1. BaGd2O4 (space group Fd-3m): DFT-r2SCAN magnetic moment per atom 0.00 μ_B/atom